First-principles data

Task: estimate the r2SCAN-L result for rhombohedral CdHgZn3S5 (space group #160).
Answer: computed band gap 1.07 eV

Task: estimate the RS-DDH result for SiGeS4 (space group I41/a).
Answer: computed band gap 2.62 eV

Q: What does HISS+SOC give for Sn5S2Se3 (space group R-3m) (on the lattice of Pb5S2Se3) (remark: doubtful: so small a gap may close between the k-points)?
A: The computed band gap is 0.05 eV.

Q: What does HSE give for monoclinic CdBeSSe (space group #8)?
A: The computed band gap is 2.37 eV.